First-principles data

According to HSE06 hybrid DFT, L12 Zr3Al (r2SCAN-relaxed structure) has a G/A (ballistic) across (001) of 0.515 ×10¹⁵ S/m², a G/A (ballistic) across (110) of 0.513 ×10¹⁵ S/m² and a G/A (ballistic) across (111) of 0.497 ×10¹⁵ S/m². At the LAK level, MoSi2-type Au2Al (I4/mmm) (r2SCAN structure) (remark: the lattice has imaginary phonons at 295 K in one or more functionals) shows a G/A (ballistic) across (001) of 0.585 ×10¹⁵ S/m², a G/A (ballistic) across (100) of 0.724 ×10¹⁵ S/m², a G/A (ballistic) across (110) of 0.726 ×10¹⁵ S/m², a G/A (ballistic) across (101) of 0.703 ×10¹⁵ S/m² and a G/A (ballistic) across (111) of 0.717 ×10¹⁵ S/m². At the DFT (PBEsol) level, dhcp La (P63/mmc) (r2SCAN structure) (remark: the structure isn't fully relaxed; the lattice has imaginary phonons at 295 K in one or more functionals) shows a G/A (ballistic) across (0001) of 0.628 ×10¹⁵ S/m², a G/A (ballistic) across (10-10) of 0.584 ×10¹⁵ S/m², a G/A (ballistic) across (11-20) of 0.586 ×10¹⁵ S/m² and a G/A (ballistic) across (10-11) of 0.595 ×10¹⁵ S/m². According to HSE06 hybrid DFT, CsCl-type LiHg (Pm-3m) (r2SCAN-relaxed structure) has a G/A (ballistic) across (001) of 0.773 ×10¹⁵ S/m², a G/A (ballistic) across (110) of 0.819 ×10¹⁵ S/m² and a G/A (ballistic) across (111) of 0.867 ×10¹⁵ S/m². According to r2SCAN+SOC, Au4Al (P213) (r2SCAN-relaxed structure) has a G/A (ballistic) across (001) of 0.323 ×10¹⁵ S/m², a G/A (ballistic) across (110) of 0.331 ×10¹⁵ S/m² and a G/A (ballistic) across (111) of 0.335 ×10¹⁵ S/m². According to DFT (PBEsol), rock-salt HfC (r2SCAN-relaxed structure) has a G/A (ballistic) across (001) of 0.260 ×10¹⁵ S/m², a G/A (ballistic) across (110) of 0.275 ×10¹⁵ S/m² and a G/A (ballistic) across (111) of 0.288 ×10¹⁵ S/m². According to r2SCAN meta-GGA, SrNi3Ge2 (P63/mmc) (remark: not checked against measurements) has a G/A (ballistic) across (0001) of 0.138 ×10¹⁵ S/m², a G/A (ballistic) across (10-10) of 0.717 ×10¹⁵ S/m², a G/A (ballistic) across (11-20) of 0.698 ×10¹⁵ S/m², a G/A (ballistic) across (10-11) of 0.698 ×10¹⁵ S/m² and an orientation-averaged ballistic conductance per unit area of 0.567 ×10¹⁵ S/m². At the TASK level, YNi4B (P6/mmm) (remark: not checked against measurements) shows a G/A (ballistic) across (0001) of 0.628 ×10¹⁵ S/m², a G/A (ballistic) across (10-10) of 0.327 ×10¹⁵ S/m², a G/A (ballistic) across (11-20) of 0.330 ×10¹⁵ S/m², a G/A (ballistic) across (10-11) of 0.476 ×10¹⁵ S/m² and an orientation-averaged ballistic conductance per unit area of 0.470 ×10¹⁵ S/m². At the r2SCAN+SOC level, CrB-type YGe (r2SCAN-relaxed structure, c < a < b) shows a G/A (ballistic) across (111) of 0.494 ×10¹⁵ S/m². At the RPBE level, Pd2In3 (P-3m1) (remark: not checked against measurements) shows a G/A (ballistic) across (0001) of 0.393 ×10¹⁵ S/m², a G/A (ballistic) across (10-10) of 0.515 ×10¹⁵ S/m², a G/A (ballistic) across (11-20) of 0.503 ×10¹⁵ S/m², a G/A (ballistic) across (10-11) of 0.494 ×10¹⁵ S/m² and an orientation-averaged ballistic conductance per unit area of 0.485 ×10¹⁵ S/m². According to DFT (PBEsol), ZrCu2Cd (Fm-3m) (r2SCAN-relaxed structure) has a G/A (ballistic) across (001) of 0.452 ×10¹⁵ S/m², a G/A (ballistic) across (110) of 0.473 ×10¹⁵ S/m² and a G/A (ballistic) across (111) of 0.489 ×10¹⁵ S/m². At the r2SCAN+SOC level, ScRh6P4 (P-6) (r2SCAN-relaxed structure) shows a G/A (ballistic) across (0001) of 0.351 ×10¹⁵ S/m², a G/A (ballistic) across (10-10) of 0.148 ×10¹⁵ S/m², a G/A (ballistic) across (11-20) of 0.153 ×10¹⁵ S/m² and a G/A (ballistic) across (10-11) of 0.307 ×10¹⁵ S/m². According to HSE06 hybrid DFT, LiPd2Sn (Fm-3m) (remark: not checked against measurements; the lattice has imaginary phonons at 295 K in one or more functionals) has a G/A (ballistic) across (001) of 0.903 ×10¹⁵ S/m², a G/A (ballistic) across (110) of 0.894 ×10¹⁵ S/m², a G/A (ballistic) across (111) of 0.915 ×10¹⁵ S/m² and an orientation-averaged ballistic conductance per unit area of 0.903 ×10¹⁵ S/m². According to r2SCAN+SOC, Lu6Ni2Sn (Immm) (r2SCAN structure, axes a < b < c) has a G/A (ballistic) across (111) of 0.160 ×10¹⁵ S/m². According to DFT (PBEsol), La2Ni3 (Cmce) (structure optimized with r2SCAN, axes chosen so that b > c > a) has a G/A (ballistic) across (001) of 0.452 ×10¹⁵ S/m², a G/A (ballistic) across (100) of 0.451 ×10¹⁵ S/m², a G/A (ballistic) across (010) of 0.432 ×10¹⁵ S/m², a G/A (ballistic) across (110) of 0.457 ×10¹⁵ S/m², a G/A (ballistic) across (101) of 0.451 ×10¹⁵ S/m² and a G/A (ballistic) across (011) of 0.444 ×10¹⁵ S/m². According to r2SCAN meta-GGA, Pt2Sn3 (P63/mmc) (r2SCAN-relaxed structure) has a G/A (ballistic) across (0001) of 0.380 ×10¹⁵ S/m², a G/A (ballistic) across (10-10) of 0.571 ×10¹⁵ S/m², a G/A (ballistic) across (11-20) of 0.586 ×10¹⁵ S/m² and a G/A (ballistic) across (10-11) of 0.556 ×10¹⁵ S/m².